Simulation summary

Crystal & System & Method & Remark & Result \\
\hline
C$_{2}$H$_{4}$* → CH$_{2}$CH* + H* on Ir(111) precovered with 3.9 CH$_{3}$C/nm² & surface cell area 1.03 nm² & harmonic transition-state theory on rev-vdW-DF2 & this method missed its lab check on clean surfaces' barriers & log10 of the forward rate constant in s⁻¹ (200 °C) 8.8; log10 of the forward rate constant in s⁻¹ (300 °C) 9.5; log10 of the forward rate constant in s⁻¹ (400 °C) 10.0; log10 of the backward rate constant in s⁻¹ (300 °C, per site at unit coverages) 7.6 \\
OH-terminated amorphous SiO$_{2}$ (4.1 OH nm⁻²) & O atom (in C8H11O2Si; bonded to C and Si) of the adsorbed product of the step O-H* + SiPh(OMe)3 → O-SiPh(OMe)2* + MeOH, coverage 0.69 × 10¹⁴ cm⁻² & HSE06 ΔSCF on r2SCAN+rVV10 geometries & not checked against measurements; one small patch, and a learned potential made the glass; the surface is metastable, as it has a lower form; the product may have lower forms & core-level O 1s binding-energy shift (relative to O bonded to C and Si in gaseous SiPh(OMe)3) 0.34 eV \\
the gas-phase dissociative electron attachment e⁻ + Fe(PF3) → Fe⁻ + PF3 & - & ωB97M-V//ωB97X-D3(BJ) & not checked against measurements; a ground state's spin is unsure & thermochemical threshold energy at 0 K -0.34 eV \\
bilayer of WSSe (Se-W-S from the bottom) on WSSe (S-W-Se from the bottom) midway between AbA BcB and AbA CaC stacking & stacking written from the bottom layer up, anion sites capitalized & HSE06-D3(BJ) on r2SCAN+rVV10 geometries & not checked against measurements; sensitive to the layer spacing, which this method didn't relax & energy relative to AbA BcB stacking 25.77 meV per unit cell \\